Crystal; Functional; Remark; Result
cubic SiGe (110) on cubic InSb (110); r2SCAN+rVV10; -; "ideal work of separation (W_sep) 1.44 J/m2; shortest film–substrate distance 2.55 Å; potential step due to the interface dipole 0.84 eV"
TiAl(101) on SnO2(100) (rutile structure); r2SCAN+rVV10; "the interface didn't stay intact; this method failed its lab check"; "separation work 4.12 J/m2; work of adhesion (limited to the metal's work of cohesion) 4.09 J/m2; contact angle 0 degrees"
Al (111)/CrB-type VB (111) interface; r2SCAN+rVV10; -; "separation work 3.59 J/m2; work of adhesion (limited to the metal's work of cohesion) 2.06 J/m2; contact angle 0 degrees; film–substrate separation 1.71 Å"
rhombohedral Ti2O3 (01-12) on cubic GaP (110); r2SCAN+rVV10; this method failed a lab check: work of separation; ideal work of separation (W_sep) 0.81 J/m2
hexagonal Ta3AlC2 (0001) on CaCu5-type ThIr5 (0001); r2SCAN+rVV10; -; "ideal work of separation (W_sep) 6.31 J/m2; shortest film–substrate distance 2.65 Å; interfacial contact potential -0.39 eV"
Au(111) on CoSi(110) (FeSi structure); r2SCAN+rVV10; -; "separation work 2.38 J/m2; work of adhesion (limited to the metal's work of cohesion) 2.38 J/m2; contact angle 19 degrees; film–substrate separation 1.65 Å"
tetragonal ZrO2 (101) on ε-GaSe (0001); r2SCAN+rVV10; -; "ideal work of separation (W_sep) 0.49 J/m2; shortest film–substrate distance 3.08 Å; potential step due to the interface dipole 0.61 eV"
hexagonal LaGa2 (10-11) on rhombohedral NaHF2 (01-12); r2SCAN+rVV10; this method failed a lab check: work of separation; ideal work of separation (W_sep) 0.47 J/m2
Zn (0001)/ζ-Fe2N-type W2C (101) interface; r2SCAN+rVV10; -; "separation work 2.56 J/m2; work of adhesion (limited to the metal's work of cohesion) 1.15 J/m2; contact angle 0 degrees; film–substrate separation 1.77 Å"
P42/mnm MoO2(100) on Cmcm Sr2Ta2O7(010); r2SCAN+rVV10; this method failed a lab check: work of separation; ideal work of separation (W_sep) 0.30 J/m2
Pa-3 PdAs2(110) on Fddd Ag2SO4(011); r2SCAN+rVV10; this method failed a lab check: work of separation; ideal work of separation (W_sep) 1.09 J/m2
zircon-type HfSiO4 (101) on pyrite-type RuTe2 (110); r2SCAN+rVV10; -; "ideal work of separation (W_sep) 0.66 J/m2; shortest film–substrate distance 2.17 Å; potential step due to the interface dipole -0.65 eV"